formula & case & functional & remark & core-level Br 3d5/2 binding-energy shift (relative to Br bonded to H in gaseous HBr) [eV] & initial-state part of the Br 3d5/2 shift (relative to Br bonded to H in gaseous HBr) [eV] & final-state (screening) part of the Br 3d5/2 shift (relative to Br bonded to H in gaseous HBr) [eV] \\
\hline
AlN(0001) with a 3:4 ratio of adsorbed F to top-layer Al & Br atom (bonded to Al of the surface; accepting an H bond from F) of reacted HBr (split into Br (on Al) and H (on F)), areal coverage of 1.00 per square nanometer & r²SCAN ΔSCF on r²SCAN+rVV10 geometries & not checked against measurements; the slab has an unscreened polarization field; other products may be lower & -1.50 & 0.60 & -2.10 \\